Computed values

When (cyclopentadienyl)tris(dimethylamido)hafnium adsorbed on a full inhibitor layer of HCOOH (bound by HCOOH → CHO2* + ½ H2; 6.7 per nm²) on bare Cu(111) slab (1.48 nm² periodic slab model) is calculated with rev-vdW-DF2//r²SCAN+rVV10 (remark: not checked against measurements), the ΔE_ads for the molecularly adsorbed state (negative = stable) is -0.84 eV.
We ran r²SCAN+rVV10 on MoO2Cl2 adsorbed on a full inhibitor layer of chlorotrimethylsilane (bound by SiMe3Cl + H* → SiC3H9* + HCl; 2.7 per nm²) on amorphous Al2O3 surface bearing 7.2 OH groups per nm² (1.11 nm² periodic slab model) (remark: not checked against measurements; one patch of a glass that a learned potential made; the slab has a lower form) and found that its ΔE_ads for the molecularly adsorbed state (negative = stable) is -0.63 eV.
We ran optB88-vdW//r²SCAN+rVV10 on MoCl5 adsorbed on a full inhibitor layer of acetylacetone (enol) (bound by Hacac → C5H7O2* + ½ H2; 3.3 per nm²) on bare Mo(110) slab (1.54 nm² periodic slab model) (remark: not checked against measurements; the adsorbed precursor is ionized, so this holds only at about one per cell) and found that its ΔE_ads for the molecularly adsorbed state (negative = stable) is -1.70 eV.
When Hf(NO3)4 adsorbed on AlN(0001) with a mixed 3:1 NH2:NH3 termination, one group on every top Al atom (1.00 nm² periodic slab model) is calculated with r²SCAN+rVV10 (remark: not checked against measurements; the adsorbed molecule has a nearly broken bond; the polar slab has an unscreened field), the ΔE_ads for the molecularly adsorbed state (negative = stable) is -0.92 eV.
When MoF6 adsorbed on a full inhibitor layer of trimethoxy(propyl)silane (bound by Si(nPr)(OMe)3 → SiC5H13O2* + CH2O* + ½ H2; 2.0 per nm²), less one molecule per cell, on bare W(110) slab (1.48 nm² periodic slab model) is calculated with optB88-vdW//r²SCAN+rVV10 (remark: not checked against measurements; the reference layer relaxed to a lower form), the ΔE_ads for the molecularly adsorbed state (negative = stable) is -3.62 eV.
We ran ωB97M-V//r²SCAN+rVV10 on bis(ethylcyclopentadienyl)ruthenium adsorbed on 4H-SiC(0001), with one H on each top Si atom (0.98 nm² cell) (remark: not checked against measurements; crowded by its periodic images; on the hexagonally stacked one of this polytype's two terraces) and found that its ΔE_ads for the molecularly adsorbed state (negative = stable) is -0.77 eV.
We ran rev-vdW-DF2//r²SCAN+rVV10 on bis(2,4-dimethylpentadienyl)ruthenium adsorbed on amorphous TiO2 surface bearing 4.1 OH groups per nm² (1.46 nm² periodic slab model) (remark: not checked against measurements; one patch of a glass that a learned potential made) and found that its ΔE_ads for the molecularly adsorbed state (negative = stable) is -1.10 eV.
We ran r²SCAN+rVV10 on H2O adsorbed on a full inhibitor layer of ethanol (bound by EtOH → C2H5O* + ½ H2; 5.7 per nm²) on bare Ru(0001) slab (1.57 nm² periodic slab model) (remark: this method missed its lab check on layers' densities and losses; includes a rearrangement of the surface) and found that its ΔE_ads for the molecularly adsorbed state (negative = stable) is -0.56 eV.
We ran HSE06-D3(BJ)//r²SCAN+rVV10 on MoF6 adsorbed on a-Si3N4 with 4.3 F/nm² and 4.3 NH/nm² (1.16 nm² periodic slab model) (remark: not checked against measurements; one patch of a glass that a learned potential made; the slab has a lower form) and found that its ΔE_ads for the molecularly adsorbed state (negative = stable) is -0.40 eV.
We ran optB88-vdW//r²SCAN+rVV10 on tetrakis(dimethylamido)titanium adsorbed on a full inhibitor layer of acetic acid (bound by AcOH + OH* → C2H3O2* + H2O; 3.4 per nm²), less one molecule per cell, on amorphous SiO2 with 4.1 OH per nm² (1.45 nm² cell) (remark: not checked against measurements; one patch of a glass that a learned potential made; the slab has a lower form) and found that its ΔE_ads for the molecularly adsorbed state (negative = stable) is -1.09 eV.
We ran rev-vdW-DF2//r²SCAN+rVV10 on MoO2Cl2 adsorbed on a full inhibitor layer of acetylacetone (enol) (bound by Hacac → C5H7O2* + ½ H2; 2.4 per nm²), less one molecule per cell, on bare Pt(111) slab (1.67 nm² periodic slab model) (remark: not checked against measurements) and found that its ΔE_ads for the molecularly adsorbed state (negative = stable) is -1.50 eV.
When bis(cyclopentadienyl)dihydridomolybdenum adsorbed on a full inhibitor layer of butanethiol (bound by BuSH → C4H9S* + ½ H2; 5.6 per nm²), less one molecule per cell, on TiN(100) (clean surface) (1.78 nm² periodic slab model) is calculated with r²SCAN+rVV10 (remark: not checked against measurements; the reference layer relaxed to a lower form), the ΔE_ads for the molecularly adsorbed state (negative = stable) is -0.50 eV.
We ran r²SCAN+rVV10 on butanal adsorbed on amorphous HfO2 surface bearing 6.7 OH groups per nm² (1.19 nm² periodic slab model) (remark: not checked against measurements; one patch of a glass that a learned potential made) and found that its ΔE_ads for the molecularly adsorbed state (negative = stable) is -1.22 eV.
We ran rev-vdW-DF2//r²SCAN+rVV10 on MoO2Cl2 adsorbed on a full inhibitor layer of butanethiol (bound by BuSH + OH* → C4H9S* + H2O; 3.0 per nm²), less one molecule per cell, on monoclinic ZrO2(-111), hydroxylated (4.5 bridging OH per nm²) (1.33 nm² periodic slab model) (remark: not checked against measurements) and found that its ΔE_ads for the molecularly adsorbed state (negative = stable) is -1.99 eV.
When tetrakis(dimethylamido)molybdenum adsorbed on H/Si(100)-(2×1) at one H per dimer atom (1.18 nm² periodic slab model) is calculated with rev-vdW-DF2//r²SCAN+rVV10 (remark: not checked against measurements; an electron probably moves on adsorption), the ΔE_ads for the molecularly adsorbed state (negative = stable) is -0.71 eV.
We ran optB88-vdW//r²SCAN+rVV10 on bis(ethylcyclopentadienyl)ruthenium adsorbed on a full inhibitor layer of aniline (bound by aniline + OH* → C6H6N* + H2O; 4.2 per nm²) on Cu2O(100) model of the Cu native oxide, with 5.6 bridging OH sites per nm² (1.43 nm² periodic slab model) (remark: not checked against measurements) and found that its ΔE_ads for the molecularly adsorbed state (negative = stable) is -0.92 eV.